Calculated properties

| Compound | Symmetry | System | Functional | Remark | Result |
|---|---|---|---|---|---|
| Co/Rh(111) (single adatom, 1.5% biaxial compression) | - | - | transition-state theory on r²SCAN+rVV10 with PBEsol's prefactor | not checked against measurements; the slab's magnetism may be an artefact; only a scale, as the barrier is under 3 kT | rate per path of hopping in the easiest direction (250 °C) 1.9e+11 s⁻¹; rate per path of hopping in the easiest direction (400 °C) 3.5e+11 s⁻¹ |
| amorphous gallium zinc oxide with an atomic Ga:Zn ratio of 5:1 | - | O atom (bonded to 3 Ga at 1.83 to 1.94 Å), defect-free, quenched sample 8 | LAK on r²SCAN geometries | such values missed their lab check; a learned potential made the glass; the sign means little, as η is near 1 | quadrupole coupling C_Q of ¹⁷O -4.96 MHz |
| isolated Pd adatom on Mo(100) | - | - | PBEsol | - | energy change on exchange with a surface atom -0.015 eV |
| hydroxylated α-Al2O3(0001), with 15.3 bridging OH per nm² | - | loss peak (mostly the O-H stretch of hydrogen-bonded OH bonded to two Al) in the infrared difference spectrum (after less before, reacting groups only, field normal to the surface, 20 cm-1 line width) of the step O-SiMe3* + TiCl4 → O-TiCl3* + SiMe3Cl (earlier: SiMe3(NMe2) binds at O-H and loses NMe2 as HNMe2), 1.4 nm² cell | r²SCAN+rVV10 | such values missed their lab check in r2SCAN+rVV10; the product may have lower forms | harmonic wavenumber 3861 cm-1 |
| perovskite-type BaTiO3 in which calcium replaces 1 of the barium atoms and zirconium replaces 1 of the titanium atoms in 8 formula units | - | one quasi-random cell, stress-free, space group R3m, pseudocubic axes a ≤ b ≤ c | PBEsol on r²SCAN+rVV10 geometries | not checked against measurements | mean Born effective charge of O along a -2.95 e; mean Born effective charge of O along b -2.95 e; mean Born effective charge of O along c -2.95 e |
| SiBr3N(CH3)2 adsorbed on Si/Ti-terminated C54-TiSi2(131) (axes a < b < c) | - | - | detailed balance with unit sticking on rev-vdW-DF2 | this method missed its lab check on binding energies; some starts fell apart, so it may be short-lived | log10 of the desorption rate constant in s⁻¹ (200 °C) 4.1; log10 of the desorption rate constant in s⁻¹ (300 °C) 6.4; log10 of the desorption rate constant in s⁻¹ (400 °C) 8.0 |
| Al(CH3)2(ads) → Al(CH3)(ads) + CH3(ads) on Ni2Al3(10-11) with Al termination | - | - | harmonic transition-state theory on r²SCAN+rVV10//rev-vdW-DF2 | the same calculation in rev-vdW-DF2 missed its lab check on barriers | log10 of the forward rate constant in s⁻¹ (200 °C) 12.3; log10 of the forward rate constant in s⁻¹ (300 °C) 12.4; log10 of the forward rate constant in s⁻¹ (400 °C) 12.5; log10 of the backward rate constant in s⁻¹ (300 °C, per site at unit coverages) 6.4 |
| initially bare diamond(100), with symmetric dimers (2×1), then modified (added F: 15.8 per nm²) | - | recoil ejection of F from the surface, kick along the outward normal to the F atom, which has 1 F-C bond to the surface and is outermost, 1.01 nm² cell at 0 K, one trajectory after a recoil of 5.482 eV | r²SCAN molecular dynamics | - | force pulling the F back (at 7.74 fs) 4.69 eV/Å; force pulling the F back (at 18.48 fs) 3.52 eV/Å; force pulling the F back (at 36.38 fs) 0.72 eV/Å; force pulling the F back (at 59.78 fs) 0.28 eV/Å; force pulling the F back (at 88.37 fs) 0.09 eV/Å |
| InGaZnO4 | P2/m, monoclinic | (Va_Ga + Zn_Ga) complex, with its cations ordered, net spin 0 μB at charge -2 and 1 μB at charge -3, in a metastable form at charge -2 | r2SCAN | one charge is never the lowest (negative U); may be a broken-symmetry spin state; the pair isn't bound at some charges; such values missed their lab check | relaxation energy (charge -2, from the geometry of charge -3) 0.40 eV; Huang Rhys factor (charge -2, from the geometry of charge -3) 8.8; effective phonon energy (charge -2, along the -2/-3 configuration coordinate) 28 meV; relaxation energy (charge -3, from the geometry of charge -2) 0.44 eV; Huang Rhys factor (charge -3, from the geometry of charge -2) 9.5; effective phonon energy (charge -3, along the -2/-3 configuration coordinate) 30 meV |
| aqueous cleavage of the Si-Sb bond of SiH2(OH)-SbH2 (a cluster model of antimony-doped silicon) by water (helped by NH3) | - | 3 further explicit waters, etchant at 1 mol/L, associative path | r²SCAN-D4/SMD//B3LYP-D4 | this method missed its lab check; the change with temperature is unreliable | log10 of the Eyring rate per bond in s⁻¹ (80 °C, 1 mol/L of etchant) 4.5 |
| a single Na adatom on bare monoclinic ZrO2(-111) | - | - | transition-state theory on r²SCAN+rVV10 | this method missed its lab check on barriers | rate per path of hopping in the easiest direction (25 °C) 13000 s⁻¹; rate per path of hopping in the easiest direction (100 °C) 680000 s⁻¹; rate per path of hopping in the easiest direction (250 °C) 6.2e+07 s⁻¹; rate per path of hopping in the easiest direction (400 °C) 7.5e+08 s⁻¹ |
| Pb-substituted Ruddlesden-Popper Sr4Ti3O10 (2 Pb on Sr sites per 2 f.u.) | - | lowest arrangement found, stress-free, space group P1 | PBEsol | not checked against measurements | lowest zone-center optical phonon (34-atom cell, no LO-TO splitting) 47 cm-1; highest zone-center optical phonon (34-atom cell, no LO-TO splitting) 810 cm-1 |